{"compound": "aqueous conversion of [YF3(H2O)4] (capped octahedral, singlet) to [YF3(H2O)5] (dodecahedral, singlet)", "system": "balanced by liquid water", "method": "LC-ωPBE-D3(BJ)/SMD//B3LYP-D4 with no outer waters", "remark": "not checked against measurements", "ΔG° at 25 °C [kJ/mol]": 15.6}
{"compound": "aqueous conversion of [Cd(H2O)7]²⁺ (capped trigonal prismatic, singlet) to [Cd(H2O)5]²⁺ (trigonal bipyramidal, singlet)", "system": "balanced by liquid water", "method": "LC-ωPBE-D3(BJ)/SMD//B3LYP-D4 with no outer waters", "remark": "not checked against measurements", "ΔG° at 25 °C [kJ/mol]": -0.6}
{"compound": "aqueous conversion of [In(N2H5)(OH)(H2O)4]³⁺ (octahedral, singlet, ligand bound by 1 amine N, protonated at amine N) to [In(N2H4)(H2O)6]³⁺ (pentagonal bipyramidal, singlet, ligand bound by 1 amine N)", "system": "balanced by liquid water; ligand, in any protonation state: hydrazine", "method": "PBE0-D3(BJ)/SMD//B3LYP-D4 with no outer waters", "remark": "not checked against measurements", "ΔG° at 25 °C [kJ/mol]": 19.9}
{"compound": "the aqueous conversion of [Zn(C6H5O7)(OH)(H2O)]²⁻ (distorted trigonal bipyramidal, singlet, ligand bound by 1 alcohol OH and 2 carboxyl O, protonated at coordinated alcohol O) to [Zn(C6H5O7)(OH)(H2O)2]²⁻ (square pyramidal, singlet, ligand bound by 1 alcohol OH and 1 carboxyl O, protonated at coordinated alcohol O)", "system": "balanced by liquid water; ligand, in any protonation state: citrate", "method": "r2SCAN-D4/SMD//B3LYP-D4 with no outer waters", "remark": "not checked against measurements", "ΔG° at 25 °C [kJ/mol]": 24.2}
{"compound": "aqueous conversion of [Al(C7H4O3)(H2O)4]⁺ (octahedral, singlet, ligand bound by 1 carboxyl O and 1 phenolic O) to [Al(C7H5O3)(OH)(H2O)3]⁺ (octahedral, singlet, ligand bound by 1 carboxyl O and 1 phenolic O, protonated at carboxyl O)", "system": "balanced by liquid water; ligand, in any protonation state: salicylate", "method": "ωB97M-V/SMD//B3LYP-D4 with no outer waters", "remark": "not checked against measurements", "ΔG° at 25 °C [kJ/mol]": 18.6}
{"compound": "the aqueous conversion of [CdF(H2O)5]⁺ (octahedral, singlet) to [CdF(H2O)6]⁺ (pentagonal bipyramidal, singlet)", "system": "balanced by liquid water", "method": "ωB97M-V/SMD//B3LYP-D4 with 12 explicit outer waters and a learned potential's vibrations", "remark": "not checked against measurements; unsure by about 10 kJ/mol", "ΔG° at 25 °C [kJ/mol]": 22.0}
{"compound": "the aqueous conversion of [Ni(C6H5O3)(H2O)4]⁺ (octahedral, triplet, ligand bound by 1 carbonyl O and 1 phenolic O) to [Ni(C6H5O3)(H2O)5]⁺ (octahedral, triplet, ligand bound by 1 carbonyl O)", "system": "balanced by liquid water; ligand, in any protonation state: maltolate", "method": "PBE0-D3(BJ)/SMD//B3LYP-D4 with no outer waters", "remark": "not checked against measurements", "ΔG° at 25 °C [kJ/mol]": 31.0}
{"compound": "aqueous conversion of [Cu(C3H2O4)(H2O)2]⁻ (T-shaped, singlet, ligand bound by 1 carboxyl O) to [Cu(C3H3O4)(OH)]⁻ (linear, singlet, ligand bound by 1 carboxyl O, protonated at carboxyl O)", "system": "balanced by liquid water; ligand, in any protonation state: malonate", "method": "r2SCAN-D4/SMD//B3LYP-D4 with no outer waters", "remark": "not checked against measurements", "ΔG° at 25 °C [kJ/mol]": -8.8}
{"compound": "aqueous conversion of [Ce(HO2)3(H2O)3] (roughly tricapped trigonal prismatic, doublet, ligand bound by 3 O and 3 OH, protonated at coordinated O ×3) to [Ce(HO2)3(H2O)] (capped octahedral, doublet, ligand bound by 3 O and 3 OH, protonated at coordinated O ×3)", "system": "balanced by liquid water; ligand, in any protonation state: peroxide", "method": "r2SCAN-D4/SMD//B3LYP-D4 with no outer waters", "remark": "not checked against measurements; Ce's f orbital was held fixed, which can move it by several kJ/mol", "ΔG° at 25 °C [kJ/mol]": 10.4}
{"compound": "aqueous conversion of [Fe(CN)2(H2O)4] (octahedral, quintet, ligand bound by 2 C) to [Fe(CN)2(H2O)4] (octahedral, singlet, ligand bound by 2 C)", "system": "ligand, in any protonation state: cyanide", "method": "r2SCAN-D4/SMD//B3LYP-D4 with no outer waters", "remark": "not checked against measurements", "ΔG° at 25 °C [kJ/mol]": 26.1}
{"compound": "aqueous conversion of [CuF(H2O)5]⁺ (octahedral, doublet) to [CuF(H2O)3]⁺ (square planar, doublet)", "system": "balanced by liquid water", "method": "PBE0-D3(BJ)/SMD//B3LYP-D4 with no outer waters", "remark": "not checked against measurements", "ΔG° at 25 °C [kJ/mol]": 7.0}
{"compound": "aqueous conversion of [Ta(NH2O)(OH)4(H2O)] (distorted pentagonal bipyramidal, singlet, ligand bound by 1 O on N and 1 amine N) to [Ta(NH2OH)(OH)5] (octahedral, singlet, ligand bound by 1 O on N, protonated at amine N)", "system": "balanced by liquid water; ligand, in any protonation state: hydroxylamine", "method": "LC-ωPBE-D3(BJ)/SMD//B3LYP-D4 with no outer waters", "remark": "not checked against measurements", "ΔG° at 25 °C [kJ/mol]": 10.5}
{"compound": "the aqueous conversion of [MoO2(O2)(H2O)2] (trigonal prismatic, singlet, ligand bound by 2 O) to [MoO(O2)(OH)2(H2O)2] (pentagonal bipyramidal, singlet, ligand bound by 2 O)", "system": "balanced by liquid water; ligand, in any protonation state: peroxide", "method": "ωB97M-V/SMD//B3LYP-D4 with 12 explicit outer waters and a learned potential's vibrations", "remark": "not checked against measurements; unsure by about 10 kJ/mol", "ΔG° at 25 °C [kJ/mol]": 25.0}
{"compound": "the aqueous conversion of [Ru(C2H3O3)(H2O)4]²⁺ (octahedral, doublet, ligand bound by 1 alcohol OH and 1 carboxyl O, protonated at coordinated alcohol O) to [Ru(C2H4O3)(OH)(H2O)4]²⁺ (octahedral, doublet, ligand bound by 1 carboxyl O, protonated at alcohol O and carboxyl O)", "system": "balanced by liquid water; ligand, in any protonation state: glycolate", "method": "ωB97M-V/SMD//B3LYP-D4 with no outer waters", "remark": "not checked against measurements", "ΔG° at 25 °C [kJ/mol]": 27.5}
{"compound": "the aqueous conversion of [Ru(C6H6NO6)(H2O)2] (octahedral, doublet, ligand bound by 1 amine N and 3 carboxyl O) to [Ru(C6H7NO6)(OH)(H2O)2] (octahedral, doublet, ligand bound by 1 amine N and 2 carboxyl O, protonated at carboxyl O)", "system": "balanced by liquid water; ligand, in any protonation state: nitrilotriacetate", "method": "PBE0-D3(BJ)/SMD//B3LYP-D4 with no outer waters", "remark": "not checked against measurements", "ΔG° at 25 °C [kJ/mol]": 24.7}
{"compound": "aqueous conversion of [Ga(HP2O7)(OH)(H2O)3]⁻ (octahedral, singlet, ligand bound by 2 phosphoryl O, protonated at phosphoryl O) to [Ga(H2P2O7)(OH)2(H2O)2]⁻ (octahedral, singlet, ligand bound by 2 phosphoryl O, protonated at phosphoryl O ×2)", "system": "balanced by liquid water; ligand, in any protonation state: pyrophosphate", "method": "ωB97M-V/SMD//B3LYP-D4 with no outer waters", "remark": "not checked against measurements", "ΔG° at 25 °C [kJ/mol]": 2.4}